| formula | symmetry | functional | result |
|---|---|---|---|
| Sr2Ag3Zn2 intermetallic | C2/m | r2SCAN | minimum Ag–Zn interatomic distance 2.69 Å; minimum Sr–Zn interatomic distance 3.20 Å |
| FeGeOS | P212121 | r2SCAN | mean Bader basin volume V_Bader of Fe 12.8 Å^3; mean Bader basin volume V_Bader of Ge 16.8 Å^3; mean Bader basin volume V_Bader of O 14.5 Å^3; mean Bader basin volume V_Bader of S 27.4 Å^3 |